La2PbTe in R-3m was studied in r²SCAN+rVV10, where its formation energy equals -1.36 eV atom⁻¹.